{"formula": "Ca3Si2", "sg": "P4/mbm, no. 127", "xc": "r²SCAN", "remark": "metallic, and in good metals electrons carry most of the heat", "Pugh ratio (K/G)": 1.35, "P-wave velocity V_P [km/s]": 6.34, "transverse acoustic velocity [km/s]": 3.87, "v_m [km/s]": 4.27, "Debye temperature T_D [K]": 427, "κ_min [W/m·K]": 0.88}
{"formula": "PrCuS2", "sg": "P21/c", "xc": "r²SCAN", "Pugh ratio (K/G)": 1.91, "P-wave velocity V_P [km/s]": 4.92, "transverse acoustic velocity [km/s]": 2.73, "v_m [km/s]": 3.04, "Debye temperature T_D [K]": 332, "κ_min [W/m·K]": 0.78}
{"formula": "PtGe2Te2Se2", "sg": "C2/m, no. 12", "xc": "r2SCAN+rVV10", "Pugh ratio (K/G)": 1.45, "P-wave velocity V_P [km/s]": 3.14, "transverse acoustic velocity [km/s]": 1.88, "v_m [km/s]": 2.08, "Debye temperature T_D [K]": 211, "κ_min [W/m·K]": 0.45}
{"formula": "PtTe2S6", "sg": "C2/m", "xc": "r2SCAN+rVV10", "Pugh ratio (K/G)": 2.61, "P-wave velocity V_P [km/s]": 2.87, "transverse acoustic velocity [km/s]": 1.44, "v_m [km/s]": 1.62, "Debye temperature T_D [K]": 167, "κ_min [W/m·K]": 0.39}
{"formula": "CsSnPS4", "sg": "Pnma", "xc": "r2SCAN+rVV10", "Pugh ratio (K/G)": 3.77, "P-wave velocity V_P [km/s]": 2.77, "transverse acoustic velocity [km/s]": 1.23, "v_m [km/s]": 1.39, "Debye temperature T_D [K]": 138, "κ_min [W/m·K]": 0.32}
{"formula": "KMnBi", "sg": "P4/nmm, no. 129", "xc": "r2SCAN+rVV10", "Pugh ratio (K/G)": 1.66, "P-wave velocity V_P [km/s]": 2.89, "transverse acoustic velocity [km/s]": 1.67, "v_m [km/s]": 1.85, "Debye temperature T_D [K]": 176, "κ_min [W/m·K]": 0.35}
{"formula": "Co2PdTe6", "sg": "P-31m, no. 162", "xc": "r2SCAN+rVV10", "remark": "metallic, and in good metals electrons carry most of the heat", "Pugh ratio (K/G)": 2.40, "P-wave velocity V_P [km/s]": 3.37, "transverse acoustic velocity [km/s]": 1.74, "v_m [km/s]": 1.95, "Debye temperature T_D [K]": 204, "κ_min [W/m·K]": 0.47}
{"formula": "MgPdCuSi", "sg": "F-43m, no. 216", "xc": "r²SCAN", "remark": "metallic, and in good metals electrons carry most of the heat", "Pugh ratio (K/G)": 4.29, "P-wave velocity V_P [km/s]": 5.04, "transverse acoustic velocity [km/s]": 2.12, "v_m [km/s]": 2.40, "Debye temperature T_D [K]": 298, "κ_min [W/m·K]": 0.90}
{"formula": "Ti2Mn2CoRhGe2", "sg": "P-4m2, no. 115", "xc": "r²SCAN", "Pugh ratio (K/G)": 1.77, "P-wave velocity V_P [km/s]": 6.78, "transverse acoustic velocity [km/s]": 3.85, "v_m [km/s]": 4.28, "Debye temperature T_D [K]": 548, "κ_min [W/m·K]": 1.5}
{"formula": "MgZnMn2O6", "sg": "R3", "xc": "r2SCAN+U", "Pugh ratio (K/G)": 2.16, "P-wave velocity V_P [km/s]": 7.70, "transverse acoustic velocity [km/s]": 4.12, "v_m [km/s]": 4.60, "Debye temperature T_D [K]": 641, "κ_min [W/m·K]": 1.9}
{"formula": "CaRu2GeC", "sg": "Cmcm, no. 63", "xc": "r²SCAN", "remark": "metallic, and in good metals electrons carry most of the heat", "Pugh ratio (K/G)": 2.79, "P-wave velocity V_P [km/s]": 5.77, "transverse acoustic velocity [km/s]": 2.84, "v_m [km/s]": 3.19, "Debye temperature T_D [K]": 379, "κ_min [W/m·K]": 1.0}
{"formula": "SrMg2WN4", "sg": "Pmn21, no. 31", "xc": "r²SCAN", "Pugh ratio (K/G)": 2.33, "P-wave velocity V_P [km/s]": 5.59, "transverse acoustic velocity [km/s]": 2.92, "v_m [km/s]": 3.27, "Debye temperature T_D [K]": 397, "κ_min [W/m·K]": 1.1}
{"formula": "La3Au2Zn2Si4", "sg": "Immm, no. 71", "xc": "r²SCAN", "remark": "metallic, and in good metals electrons carry most of the heat", "Pugh ratio (K/G)": 1.72, "P-wave velocity V_P [km/s]": 4.72, "transverse acoustic velocity [km/s]": 2.70, "v_m [km/s]": 3.00, "Debye temperature T_D [K]": 323, "κ_min [W/m·K]": 0.74}
{"formula": "Fe2RuGa", "sg": "F-43m, no. 216", "xc": "r²SCAN", "remark": "metallic, and in good metals electrons carry most of the heat", "Pugh ratio (K/G)": 3.98, "P-wave velocity V_P [km/s]": 5.35, "transverse acoustic velocity [km/s]": 2.32, "v_m [km/s]": 2.62, "Debye temperature T_D [K]": 334, "κ_min [W/m·K]": 1.0}
{"formula": "InB4O7", "sg": "Pmn21, no. 31", "xc": "r²SCAN", "Pugh ratio (K/G)": 1.22, "P-wave velocity V_P [km/s]": 8.24, "transverse acoustic velocity [km/s]": 5.16, "v_m [km/s]": 5.68, "Debye temperature T_D [K]": 832, "κ_min [W/m·K]": 2.5}
{"formula": "Br (elemental bromine)", "sg": "Cmce, no. 64", "xc": "r2SCAN+rVV10", "Pugh ratio (K/G)": 1.60, "P-wave velocity V_P [km/s]": 2.51, "transverse acoustic velocity [km/s]": 1.46, "v_m [km/s]": 1.62, "Debye temperature T_D [K]": 155, "κ_min [W/m·K]": 0.31, "observed": "Debye temperature 111 K (solid, 0 to 20 K, calorimetric)"}